Computed values

[HSE06] amorphous mixed oxide of indium, gallium and zinc in the atomic proportions 2:1:2, O vacancy (charge +1; the missing O was bonded to 2 Ga and 1 Zn; nearest metals Ga at 1.6 Å, Zn at 2.2 Å, Ga at 2.7 Å, Zn at 2.9 Å and Ga at 3.4 Å) (remark: not checked against measurements; a learned potential made the glass): energy above the average of the two neighbouring charge states (positive values indicate a form that is never stable) = 1.09 eV
[HSE06] low-density a-InGaZnO4 model with ρ = 5.53 g·cm⁻³, O vacancy with one H 2.6 Å away (charge 0; as H on metal; the missing O was bonded to 1 Ga and 3 Zn; the metals nearest to the vacant site are Ga at 2.0 Å, Zn at 2.3 Å, Zn at 2.6 Å, Zn at 2.8 Å and Zn at 3.3 Å) (remark: not checked against measurements; a learned potential made the glass; the structure isn't a minimum in HSE06; it may ionize in a larger cell): energy above the average of the two neighbouring charge states (positive values indicate a form that is never stable) = 0.54 eV
[HSE06] amorphous mixed oxide of indium, gallium and zinc in the atomic proportions 3:1:1, O vacancy (charge +1; the missing O was bonded to 4 In; nearest metals In at 1.9 Å, In at 2.1 Å, In at 2.3 Å, In at 2.8 Å and Zn at 3.8 Å) (remark: not checked against measurements; a learned potential made the glass; the structure isn't a minimum in HSE06): energy above the average of the two neighbouring charge states (positive values indicate a form that is never stable) = 1.37 eV
[HSE06] amorphous indium-zinc oxide (1:2 In:Zn), interstitial H (charge 0; as H on metal; nearest metals Zn at 1.8 Å, Zn at 1.8 Å, Zn at 1.9 Å, Zn at 2.8 Å and In at 3.2 Å) (remark: not checked against measurements; a learned potential made the glass): ΔE vs. mean of neighbouring charge states (positive if this form is never stable, hydride at -1 only) = 1.82 eV
[HSE06] amorphous indium-zinc oxide (1:1 In:Zn), interstitial H (charge 0; as H on metal; nearest metals Zn at 1.8 Å, Zn at 1.8 Å, In at 2.9 Å, In at 3.0 Å and Zn at 3.2 Å) (remark: not checked against measurements; a learned potential made the glass; the structure isn't a minimum in HSE06): ΔE vs. mean of neighbouring charge states (positive if this form is never stable, hydride at -1 only) = 2.21 eV